DFT results

## Pb4SnSe2Te3 in Imm2, +4.5% biaxial strain in the (010) plane
r2SCAN results
V/N: 35.0 A^3/atom

## ZrS2 in R-3m
HSE06+D3(BJ) results
theoretical electronic band gap: 1.57 eV
lab value: ZrS2 (phase not stated): band gap = 1.68 eV (single crystal, 298 K, indirect, E perpendicular to c, optical transmission)

## Hf6InBi in Pm-3
HSE06 results
theoretical electronic band gap: 0.00 eV

## Sn5STe4 in Imm2, at 4 GPa
r2SCAN results
V/N: 28.9 A^3/atom